formula & symmetry & system & theory & volume [Å³/atom] \\
\hline
Cd3Sc3As3SeS2 & Cm & - & SevenNet-l3i5 (machine-learned potential) & 28.4 \\
As₂Bi₆La₃Sb & C2/m & -0.5% biaxial strain in the (010) plane & PBEsol & 27.7 \\
C₂TaTi₂V & Cm & - & r²SCAN+SOC & 12.8 \\
As₃BIn₃Sb & R3m & - & HSE06 & 25.8 \\